DFT results

formula & symmetry & case & functional & remark & result \\
\hline
reaction Ti(cyclo[CCHCHCHCH])* → Ti* + cyclo[CCHCHCHCH]* on Si-terminated C54-TiSi2(111) precovered with 2.2 Ti(Cp) per nm² & - & 1.82 nm² cell & r²SCAN+rVV10//rev-vdW-DF2 & the same calculation in rev-vdW-DF2 missed its lab check on clean surfaces' barriers; only an estimate, as no saddle converged; the clean surface's cell may differ in width & energy of the transition state less that on the clean surface, both relative to the gas 0.29 eV \\
GaBaGe & P6$_3$/mmc, No. 194 & r2SCAN structure & LAK + Boltzmann transport with a constant relaxation time & the same calculation in r2SCAN missed its lab check on Hall coefficients for a constant mean free path; a component's sign depends on the scattering that is assumed & ordinary weak-field Hall coefficient at 295 K (negative if electron-like) (field along a) 0.000 ×10⁻¹⁰ m³/C; ordinary weak-field Hall coefficient at 295 K (negative if electron-like) (field along c) -4.02 ×10⁻¹⁰ m³/C; ordinary weak-field Hall coefficient at 295 K (negative if electron-like) (averaged over directions) -1.34 ×10⁻¹⁰ m³/C \\